First-principles data

hcp Ir (P6_3/mmc) by LDA (remark: without LO-TO splitting) → highest zone-center phonon frequency 210 cm-1